C7Si6Sn (I-4m2, #119) ((001) plane strained biaxially by -1%) was studied in DFT (PBE), where its lattice parameter along the a axis equals 3.130 Å, its c equals 31.69 Å, its ρ_calc equals 3.973 g/cm^3, its nearest-neighbor distance averaged over all atoms equals 1.914 Å, its shortest C–neighbor distance in the first coordination shell equals 1.882 Å and its longest C–X distance (X = first-shell neighbor) equals 2.124 Å.